[RPBE] CuNi2Zn3 (P4/mmm), (110) in-plane biaxial strain of +2%: cell volume per atom = 13 Å^3/atom
[DFT (PBEsol)] Bi2Sb4Se3Te6, isolated sheet, in-plane strain: +1%, biaxial: IP = 5.2 eV
[DFT (PBE)] CsCl-type AgMg: mass per unit volume = 5.924 g/cm³, mean NN distance = 2.887 Å, a-axis lattice constant = 3.334 Å, avg. NN distance at the Mg site (8 neighbors) = 2.887 Å [expt.: density 6.042 g/cm³ (single crystal, 298 K), a = 3.31 Å (β', powder, 295 K, slightly Ag-rich, 17.34 wt% Mg, X-ray diffraction)]
[DFT (PBE)] InGaPSb (P3m1), at 6 GPa (remark: without LO-TO splitting): highest-frequency Γ mode without LO–TO splitting = 364 1/cm
[r2SCAN meta-GGA] BrCa2Cl5Rb2 (Cmmm): effective mass of electrons = 0.42 m_e
[DFT (PBEsol)] CdPd2Pt (C2/m), (100) in-plane biaxial strain of +1.5%: a-axis lattice constant = 9.076 Å, lattice parameter b = 2.876 Å, unit cell dimension c = 4.952 Å, mass per unit volume = 13.60 g/cm³, mean NN distance = 2.758 Å, shortest center-to-vertex distance in the Pt coordination polyhedron = 2.749 Å
[PET-OMAD-S (machine-learned potential)] In3AlN4 (Pm), +1% uniaxial strain along [100]: E(ε) − E(0) = 1.002 meV atom⁻¹, uniaxial stress (+ tensile, − compressive) = 2.248 GPa
[DFT (PBE)] GePdPtSi (Pm), (001) in-plane biaxial strain of +1%: calculated band gap = 0.0 eV